| formula | system | theory | remark | apparent activation barrier, referenced to the gas-phase reactant [eV] |
|---|---|---|---|---|
| the reaction Ru(acac)3* → Ru(acac)2* + acac* on Ru(10-15) precovered with 5.9 CO per nm² | 1.69 nm² cell, acac: acetylacetonate | optB88-vdW//rev-vdW-DF2 | the same calculation in rev-vdW-DF2 missed its lab check on clean surfaces' barriers; any barrier to entering the layer is left out | -3.89 |